## AlMe2Cl adsorbed on Mo(110), with half a layer of O in threefold hollows (2×1), coverage 0.89 per nm², intact
r2SCAN+rVV10 results
remark: at best metastable, as a reacted form is lower in r2SCAN+rVV10
shortest Cl-Mo bond length between adsorbate and surface: 2.61 Å
shortest Al-O bond length between adsorbate and surface: 1.83 Å
largest Δr(Al–Cl) upon adsorption: 0.321 Å